Calculated properties

At the r2SCAN+U level, spinel ZnMn2O4 (T = 300 K) shows a cubic anharmonic force as a percentage of the harmonic force at classical thermal displacements of 17, a four-phonon share of heat-carrying phonon scattering in per cent of 5 and an off-diagonal contribution to lattice thermal conductivity in percent of 3.

At the DFT (r2SCAN) level, rutile ZnF2 (T = 300 K) shows a cubic anharmonic force as a percentage of the harmonic force at classical thermal displacements of 21, a four-phonon share of heat-carrying phonon scattering in per cent of 12 and an off-diagonal contribution to lattice thermal conductivity in percent of 5.